Calculated properties

formula, system, functional, remark, "ΔV (electrostatic potential averaged over atomic sites, layer 2 − layer 1, counted from the bottom) [mV]", "ΔV (electrostatic potential averaged over atomic sites, layer 3 − layer 2, counted from the bottom) [mV]", "ΔV (electrostatic potential averaged over atomic sites, layer 4 − layer 3, counted from the bottom) [mV]", "ΔV (electrostatic potential averaged over atomic sites, layer 5 − layer 4, counted from the bottom) [mV]"
5-layer stack of MoS2 in AbA CaC AbA CaC AcA stacking, "sites lettered from the bottom, anions in capitals", LDA, not checked against measurements, 94.3, -78.8, 78.2, -13.6
5L WSe2 (AbA/CaC/AbA/CaC/AbA stacking), "sites lettered from the bottom, anions in capitals", HSE06 on r2SCAN+rVV10 geometries, not checked against measurements, 51.2, -43.7, 43.7, -51.2